pyrite-type O₂Pb by OFR2 (remark: doubtful: it includes the strain energy of another functional's geometry) => heat of formation -0.92 eV/atom; vs experiment: O2Pb (rutile, P42/mnm): formation enthalpy = -277 kJ/mol (298 K)
Al6PAs2Sb3 (Cm) by hybrid DFT (HSE06) => density 3.848 g/cm³, average nearest-neighbor distance ⟨d_NN⟩ 2.482 Å, cell length a 13.80 Å, lattice constant b 4.162 Å, lattice parameter c 11.76 Å, conventional-cell β 115.2 deg
uranium iron silicide UFe₂Si₂ (I4/mmm) by DFT (r2SCAN) => total magnetic moment per atom 0.31 μ_B/atom
intermetallic La₂AuZn₄Al₃ (P4̄m2), neutral antisite Au on the Zn sublattice (site 1 of 3), supercell of 30 atoms by DFT-PBEsol => D(E) averaged from about 0.4 eV below to about 0.4 eV above E_F 0.530 states/eV per atom
clinopyroxene FeGe₂NaO₆, (001) slab, thickness t = 7.9 Å by DFT-PBEsol (remark: not the ground state) => total magnetic moment per atom 0.47 μ_B/atom
F₄O₂Rb₂Te (C2/m) by DFT-PBEsol (remark: doubtful) => directionally averaged hole effective mass (harmonic mean) 4.362 mₑ
intermetallic IrRh₂In₃ (Cmmm), (010) slab, thickness t = 19.7 Å by DFT-PBEsol => D(E) averaged from about 0.2 eV below to about 0.2 eV above E_F 0.444 states/eV per atom
HfZrSeO5 (Pm) by r2SCAN+D3(BJ) => volume 13.2 Å³ per atom
In2BiSbO8 (Immm) by DFT (r2SCAN) (remark: doubtful: the gap is so narrow that the bands may be inverted) => electron effective mass 0.16 mₑ
Mg2PtPd3 (Cmmm), neutral B interstitial, 36-atom cell by DFT-PBEsol => D(E) averaged from about 0.4 eV below to about 0.4 eV above E_F 0.445 states/eV per atom
Sc4BiTe2Se (P2/m), S substituting for Se, 1 in 4 by DFT (LDA) (remark: doubtful: it includes the strain energy of another functional's geometry) => substitutional energy -0.81 eV
MgSiPAs (Cc), (010) surface, 12.4 Å film by DFT (r2SCAN) => surface energy σ 0.82 J/m2
intermetallic Fe₇Ni (P4/mmm), Fe-site Pt (site 2 of 3), 1 in every 28 substituted by DFT-PBEsol (remark: doubtful) => cell length a 4.918 Å, lattice parameter c 3.469 Å, ⟨d_NN⟩ (dopant site, 12-fold coordination) 2.520 Å, relative variation of the volume per atom 2.094 %
strontium yttrium oxide SrYO₄ (C2/m) by DFT-PBEsol => transverse wave speed c_T in a polycrystalline solid 2.216 km s⁻¹, Debye temperature (elastic) 305.5 K
Al₆P₅Sb (C2), neutral Al monovacancy (site 3 of 3), 36-atom supercell, referenced to the pure elements by DFT (LDA) (remark: doubtful: it includes the strain energy of another functional's geometry) => formation enthalpy 4.83 eV
BaAu2AgGa (I-4m2), (100) surface, 6.7 Å film by DFT (r2SCAN) => E_vac − E_F 3.50 eV